{"compound": "NaBaCd4", "space_group": "P63mc", "method": "DFT-r2SCAN", "volume [Å³/atom]": 27.4}
{"compound": "ordered Rb₀.₇₅K₁.₂₅O", "space_group": "Cm", "method": "DFT-r2SCAN", "calculated least direct gap [eV]": 2.14}